Simulation summary

We ran r²SCAN on Heusler Cu2ZrAl (space group Fm-3m) and found that its calculated density is 6.82 g/cm3, its energy above the convex hull of competing phases is 3 meV atom⁻¹, its cohesive energy of the solid is 4.66 eV/atom and its DOS at the Fermi level is 0.30 per eV per atom.